Computed values

orthorhombic MoPt3 (Pmmn) / r2SCAN meta-GGA / mean density of states in a window of roughly ±0.2 eV centred on EF: 0.657 states/eV per atom / Voigt–Reuss–Hill shear modulus: 104.0 GPa / E_VRH: 278.8 GPa / ν (Hill average): 0.340 / longitudinal sound speed in the polycrystalline material: 4.798 km/s / speed of sound (shear waves, polycrystal): 2.365 km/s
MgSiO3 post-perovskite (Cmcm), +2.4% uniaxial strain along [100] / HSE06 hybrid DFT / electron effective mass m*: 0.38 m_e